Compound	Symmetry	System	expt.	Functional	Result
CsYIn2Br6	R3, no. 146	V_In^{0} (site 2 of 2), 30-atom supercell	-	HSE06	calculated largest energy gap near the Fermi level 2.093 eV; calculated HOMO-LUMO gap 1.018 eV; total spin moment ms of the cell 1 μB; largest atomic spin magnetic moment 0.380 μB
arsenic selenide (As2Se3)	C2/m, no. 12	-	As2Se3 (amorphous): optical gap 1.76 eV (Tauc plot)	RS-DDH	calculated largest energy gap near the Fermi level 0.832 eV; calculated HOMO-LUMO gap 0.832 eV